## tetragonal V2CoPd (space group No. 123)
HSE06 hybrid DFT results
remark: doubtful: it includes the strain energy of another functional's geometry
energy of formation: -0.04 eV/atom